diaspore-type gallium oxyhydroxide by HSE06 with spin-orbit coupling where it matters, over all directions -> electron effective mass m* 0.32 m0